Calculated properties

Q: What does RPBE//rev-vdW-DF2 give for the dissociation of adsorbed AlCl2 into adsorbed AlCl and Cl on the Al/Ru-terminated RuAl(110) surface (remark: this method puts whole depositions too far uphill)?
A: The energy of reaction with all species adsorbed separately is -0.07 eV.

Q: What does GGA-PBEsol give for the band of the antisymmetric deformation of CH3 bonded to N (8 modes per cell) at the reacting site after the step O-SiMe3* + SiH(NMe2)3 → O-SiH(NMe2)2* + SiMe3(NMe2) (earlier: SiMe3(NMe2) binds at O-H and loses NMe2 as HNMe2) on α-cristobalite SiO2(101) with 4.9 single silanols per nm² (1.6 nm² cell) (remark: not checked against measurements; the product may have lower forms)?
A: The out-of-plane IR intensity per cell is 26 km/mol.

Q: What does GGA-PBEsol give for the band of the symmetric C-H stretch of CH3 bonded to three Ru (one mode per cell) at the reacting site after the step SiMe3* → SiMe2* + Me* (earlier: SiMe3(NMe2) dissociates at its bond to NMe2) on bare Ru(0001) (1.0 nm² cell) (remark: such values missed their lab check in r2SCAN+rVV10; the product may have lower forms)?
A: The harmonic vibrational frequency is 2642 cm⁻¹.

Q: What does rev-vdW-DF2 give for the band of the rock of NH2 bonded to Si (4 modes per cell) at the reacting site before the step Ru(chd)(CO)3 → Ru(chd)(CO)2* + CO (chd = 1,3-cyclohexadiene) on NH2/NH-terminated β-Si3N4(0001) (6.0 NH2 nm⁻², 6.0 NH nm⁻²) (1.5 nm² supercell) (remark: not checked against measurements; less sure, as it couples to atoms that were held)?
A: The out-of-plane IR intensity per cell is 5.0 km/mol.

Q: What does DLPNO-CCSD(T)/CBS//B3LYP-D4 plus ωB97M-V/SMD solvation give for the aqueous cleavage of the Si-Sn bond of SiH2(OH)-SnH3 (a cluster model of SiGeSn) by HF2⁻ (3 further explicit waters, etchant at 1 mol/L, associative path) (remark: this method missed its lab check; no saddle was found, so a constrained structure stands in for it)?
A: The Gibbs energy of activation Δ‡G for TS1 measured from the isolated reactants (formation of the Si-F bond, 25 °C) is 46.6 kJ/mol.

Q: What does r2SCAN on r2SCAN+rVV10 geometries give for B in place of Zn at the 180° domain wall on (21-30) in wurtzite ZnO (an IDB* with a kink every 2½ cells, whose step moves those kinks, charge +1, one defect per 89 Å² of wall) (remark: not checked against measurements)?
A: The barrier to domain-wall motion in the defect-free reference, same wall area is 0.486 eV.

Task: estimate the RPBE//r2SCAN+rVV10 result for the etch step (*NH)2(*O)SiF + HF(g) → (*NH)(*O)SiF2 + *NH2 (HF breaking the Si-N back bond) on amorphous Si2N2O surface with 1.7 NH2/nm², 3.4 OH/nm² and 3.4 NH/nm² (site: Si, initial bonds (Å): F 1.59, O 1.64, N 1.69, N 1.71, bond broken: 1.71 Å, cell area: 1.18 nm²) (remark: r2SCAN+rVV10 missed its lab check on barriers; a higher saddle may lie on the way; its edge-sharing tetrahedra may be unusually reactive; one patch of a glass that a learned potential made; one site of one small amorphous model; the surface is metastable, as it has a lower form).
Answer: E_act (adsorbed reactants → TS) 1.24 eV

Task: estimate the r²SCAN result for a free-standing [110] nanowire (d = 0.43 nm) of trimolybdenum silicide (space group Pm-3n, No. 223) (7 atoms per unit cell, composition Mo5Si2) (remark: this method missed its lab check on elements' work functions; magnetic here, unlike the bulk, perhaps spuriously; counted from a Fermi level inside its gap).
Answer: work function 3.68 eV

Q: What does r²SCAN give for SiO2/GaN(1-100) interface with a nearby nitrogen vacancy (GaN side of interface 1, d = 0.5 Å, NN = 3 Ga + 1 Si) (remark: one site in one model; shallow levels aren't counted; the defect moves or rebonds away from this site; includes a wider rearrangement of the stack; the carrier is trapped on other atoms nearby)?
A: The most stable defect charge state with the Fermi energy at the valence-band maximum of GaN is 3 e and the stable charge state at the CBM of GaN is 0.00 e.

Q: What does r²SCAN give for an O atom (bonded to 2 In, 1 Ga and 1 Zn; to 1 In, 1 Ga and 1 Zn without the defect; 2.54 Å from the defect) at an O vacancy with one H 3.7 Å away (charge -1; as H on metal; the missing O was bonded to 1 In, 1 Ga and 1 Zn; the metals nearest to the vacant site are In at 2.2 Å, In at 2.6 Å, Ga at 3.3 Å, Zn at 3.6 Å and Ga at 3.8 Å) in amorphous phase of In-Ga-Zn-O with 2:1:1 cation stoichiometry (remark: such values missed their lab check; a learned potential made the glass; it may ionize in a larger cell; metals trap two of the electrons, and in HSE06 such forms are almost never as stable as charge +1; includes a lasting rearrangement of the glass)?
A: The ¹⁷O C_Q is -3.40 MHz and the quadrupolar asymmetry is 0.73.

Q: What does DD-RSH-CAM + a hydrogenic model with r2SCAN's band mass give for Al_Pb in rocksalt lead monoselenide (space group Fm-3m, No. 225) (remark: spin-orbit coupling matters here, and is left out; this method missed its lab check)?
A: The transition level ε(0/+1) measured from the VBM is 0.54 eV and the transition level ε(0/+1) measured down from the CBM is 0.00 eV.

Q: What does harmonic transition-state theory on optB88-vdW//rev-vdW-DF2 give for acac(ads) + N2H4(ads) → Hacac(ads) + NH2NH(ads) on Ir(100) (Hacac: acetylacetone (enol), acac: acetylacetonate) (remark: the same calculation in rev-vdW-DF2 missed its lab check on barriers; the barrier may be too low, as DFT didn't follow the whole path)?
A: The log10 k_fwd (s⁻¹ per site, unit coverages) at 200 °C is 6.6, the log10 k_fwd (s⁻¹ per site, unit coverages) at 300 °C is 7.8, the log10 k_fwd (s⁻¹ per site, unit coverages) at 400 °C is 8.6 and the log10 of the reverse rate constant in s⁻¹ at 300 °C, per site at unit coverages is 6.3.

Task: estimate the LAK on r2SCAN geometries result for an In atom (bonded to 4 O; to 5 O without the defect; 2.35 Å from the defect) at an O vacancy (charge +2; the missing O was bonded to 2 In and 1 Ga; nearest metals In at 2.1 Å, In at 2.4 Å, Ga at 2.8 Å, Ga at 3.1 Å and Zn at 3.3 Å) in amorphous phase of In-Ga-Zn-O with 2:3:1 cation stoichiometry (remark: such values missed their lab check, which had only other elements; a learned potential made the glass; includes a lasting rearrangement of the glass).
Answer: quadrupole coupling constant C_Q of ¹¹⁵In -380 MHz

Q: What does r2SCAN molecular dynamics give for the recoil ejection of Zn from the surface of (10-10) facet of wurtzite-structure ZnO, bare before replacement of O by 2 F at 0.7 nm⁻² (Zn given momentum along the outward surface normal, 2 Zn-O and 2 Zn-F bonds to the rest of the surface, Δz = 1.36 Å below the highest atom, 1.34 nm² cell, 0 K) (remark: not checked against measurements; may be off, as the trajectory didn't conserve energy well; it passes close to another atom)?
A: The E_th for ejection of Zn as ZnF is 8.98 eV.

Q: What does DD-PBE0 on HSE06 geometries give for C on Al's site next to Ge on Al's site in α-Al2O3 (space group R-3c) (charge -1, spin 1/2, about C3 symmetry, nucleus: O with 4 Al at 1.84 to 1.98 Å, 4.13 Å from the atom with the most spin, mean of 3 alike) (remark: this charge is never the stable one)?
A: The isotropic ¹⁷O hyperfine constant A_iso is -4.12 MHz, the electron–nuclear dipolar coupling constant T for ¹⁷O (A∥ = A_iso + 2T) is -0.67 MHz, the ¹⁷O quadrupole coupling constant is 2.31 MHz and the net spin within the atom's Voronoi cell is 0.004 electrons.

Q: What does r2SCAN+rVV10//rev-vdW-DF2 give for the reaction Ni(CH3NC(CH3)NCH2)(Me-amd)* → Ni(Me-amd)* + CH3NC(CH3)NCH2* on Al-terminated Ni2Al3(10-11) (Me-amd: N,N'-dimethylacetamidinate) (remark: this method puts whole depositions too far uphill)?
A: The energy of reaction with all species adsorbed separately is -0.71 eV.

Q: What does HSE06 give for W replacing Zn near the interface of an amorphous Al2O3 layer on amorphous InGaZn4O7 (2.7 Å from interface 1 on the amorphous InGaZn4O7 side) (remark: one site in one model; shallow levels aren't counted)?
A: The stable charge q between the valence and conduction band edges of a-InGaZn4O7 is 4 e.

Q: What does optB88-vdW//rev-vdW-DF2 give for NH3 adsorbed on Rh(111) precovered with 2.5 Me-amd per nm² (1.57 nm² cell, Me-amd: N,N'-dimethylacetamidinate) (remark: the same calculation in rev-vdW-DF2 missed its lab check on clean surfaces)?
A: The adsorption energy ΔE_ads (exothermic negative) is -0.87 eV.

Q: What does r²SCAN give for an O atom (bonded to 1 In and 2 Ga; 2.21 Å from the defect) (the higher in coupling of 2 such) at an O vacancy (charge +2; the missing O was bonded to 3 Ga; nearest metals Ga at 1.8 Å, Ga at 1.9 Å, Ga at 3.3 Å, Ga at 3.5 Å and Ga at 3.6 Å) in amorphous In-Ga oxide (In:Ga = 1:5) (remark: such values missed their lab check; a learned potential made the glass; includes a lasting rearrangement of the glass)?
A: The ¹⁷O C_Q is 5.69 MHz and the quadrupolar asymmetry is 0.64.

Q: What does GGA-PBEsol give for a single W adatom on Mn-substituted Cu(111) (Mn in 1/4 of the top layer) (remark: functionals disagree on its spin; the added element's arrangement is assumed)?
A: The minimum adatom–Cu distance at the TS of the lowest-barrier hop is 2.32 Å, the adatom height at the transition state of the easiest hop, relative to the clean surface's outermost atom is 1.56 Å, the Bader charge at the saddle point of the lowest-barrier hop is 0.16 e and the absolute value of the Hirshfeld-projected spin moment on the adatom, easiest-hop TS is 2.20 μB.

Q: What does PBEsol with a finer k-mesh on r2SCAN+rVV10 geometries give for the TiN/Al0.67Sc0.33N/TiN stack in short circuit ((0001)-oriented wurtzite film, Ti-terminated (111) electrodes) (8-cation-plane film with zigzag chains of the minority cation, rock-salt TiN strained to the film lattice, abrupt single-domain model, top interface with Nb substituted for the electrode's first-plane metal, P directed away from it) (remark: the same calculation in HSE06 missed its lab check; the electrode is strained by up to 5.6%)?
A: The conduction-band offset from the electrode Fermi level (P away from the interface) is 0.55 eV, the electron injection barrier at the electrode to which the polarization points is 1.48 eV, the hole Schottky barrier height with polarization pointing away from the interface is 2.36 eV and the p-type Schottky barrier with polarisation pointing towards the interface is 1.42 eV.

Q: What does LAK on r2SCAN geometries give for a Zn atom (bonded to 5 O; 2.63 Å from the defect) at interstitial H (charge -1; as a hydroxyl; nearest metals In at 2.6 Å, Zn at 2.6 Å, Zn at 2.6 Å, In at 2.7 Å and In at 2.8 Å) in amorphous In-Ga-Zn oxide (In:Ga:Zn = 2:1:2) (remark: such values missed their lab check; a learned potential made the glass; it may ionize in a larger cell; metals trap two of the electrons, and in HSE06 such forms are almost never as stable as charge +1)?
A: The ⁶⁷Zn quadrupole coupling C_Q (eQV_zz/h) is 14.3 MHz.

Q: What does r²SCAN give for migration of the vanadium interstitial in tungsten hemicarbide (space group P-31m, No. 162)?
A: The net Bader charge of the V atom in the transition state is 0.77 e, the μ(V) at the transition state is 0 μB, the relaxation volume ΔV_rel at the transition state is 15.4 Å3, the shortest V-C interatomic distance at the saddle point is 2.13 Å and the shortest V-W interatomic distance at the saddle point is 2.32 Å.

Q: What does RPBE at r2SCAN's lattice give for the C_As–As_Ga center in gallium monoarsenide (defect charge +1, point group C3v)?
A: The C–As bond length at the defect (64-site supercell, single k-point) is 2.027 Å.

Q: What does PBEsol on HSE06 geometries give for the Zn_Ga–Sc_Ga center in gallium mononitride (charge 0, spin 1/2, about Cs symmetry, nucleus: Sc with 4 N at 2.06 Å, part of the defect, 5.05 Å from the atom with the most spin)?
A: The net spin within the atom's Voronoi cell is 0.011 electrons.

Q: What does HSE06 give for Be on Si's site next to interstitial O in 4H-SiC (space group P63mc) (4H polytype, charge -1, spin 1/2, on the quasi-cubic site of Si, about Cs symmetry, nucleus: Si with 1 O at 1.67 Å and 3 C at 1.83 to 1.87 Å, 2.49 Å from the atom with the most spin) (remark: the isotropic part lacks core polarization)?
A: The weakest principal silicon-29 hyperfine coupling is -45.2 MHz, the intermediate-magnitude principal value of the ²⁹Si hyperfine tensor is -45.8 MHz and the largest-magnitude principal component of A(²⁹Si) is -52.2 MHz.

Task: estimate the HSE06 result for Se_O in monoclinic zirconium(IV) oxide (charge +3, spin 1/2, on the O site with 3 Zr at a mean 2.09 Å, about C1 symmetry, nucleus: O with 3 Zr at 2.07 to 2.18 Å, 2.49 Å from the atom with the most spin) (remark: this charge is never the stable one).
Answer: isotropic ¹⁷O hyperfine constant A_iso -32.1 MHz, electron–nuclear dipolar coupling constant T for ¹⁷O (A∥ = A_iso + 2T) -22.1 MHz, ¹⁷O quadrupole coupling constant -1.61 MHz, η_EFG 0.83, net spin within the atom's Voronoi cell 0.135 electrons and l = 0 projected spin population in the atom's PAW sphere 0.005 electrons

Q: What does HISS give for the F_i–Si_Ga center in indium gallium zinc oxide (space group P2/m, No. 10) (cation-ordered structure, total magnetic moment 2 μB for q = +2 and 1 μB for q = +1) (remark: the same atoms are lower as another defect; the pair isn't bound at some charges; such values missed their lab check)?
A: The PL FWHM (0 K, electron capture, initial charge +2) is 0.54 eV.

Task: estimate the r²SCAN result for the F_O–B_Mg center in magnesium monoxide (charge 0, Cs symmetry, atom: the defect's F, with 3 Mg as neighbours).
Answer: Einstein frequency along the stiffest axis (all other atoms fixed) 498 cm⁻¹, Einstein wavenumber along the intermediate principal axis (all other atoms fixed) 333 cm⁻¹ and Einstein-oscillator wavenumber ν̃_E for one atom vibrating along its axis of smallest force constant in an otherwise rigid lattice 319 cm⁻¹

Q: What does r²SCAN give for migration of the Sb interstitial in titanium disilicide (space group Fddd, No. 70) (c > b > a)?
A: The Bader charge on Sb in the most stable configuration is -0.55 e, the magnetic moment of the antimony atom in the minimum-energy configuration is 0 μB, the ground-state relaxation volume is 26.9 Å3, the shortest Sb-Ti distance in the lowest-energy state is 2.65 Å and the shortest Sb-Si distance in the lowest-energy state is 2.67 Å.

Task: estimate the HSE06 on r2SCAN geometries result for a Ga atom (bonded to 4 O; 3.82 Å from the defect) at an O vacancy (charge +2; the missing O was bonded to 2 In and 1 Ga; nearest metals Ga at 2.4 Å, In at 2.4 Å, In at 2.4 Å, Zn at 3.0 Å and In at 3.6 Å) in amorphous phase of In-Ga-Zn-O with 1:2:1 cation stoichiometry (remark: such values missed their lab check; a learned potential made the glass).
Answer: ⁷¹Ga quadrupolar coupling constant C_Q 12.4 MHz

Q: What does HSE06 give for Au_Ga in monoclinic gallium sesquioxide (charge -1, spin 1/2, on the Ga site with 6 O at a mean 2.00 Å, about C1 symmetry, nucleus: Ga with 6 O at 1.94 to 2.10 Å, 3.16 Å from the atom with the most spin) (remark: the isotropic part lacks core polarization)?
A: The gallium-69 hyperfine parameter along the principal axis of weakest coupling is -19.7 MHz, the intermediate-magnitude principal value of the ⁶⁹Ga hyperfine tensor is -20.1 MHz and the largest-magnitude principal value of the ⁶⁹Ga hyperfine tensor is -20.7 MHz.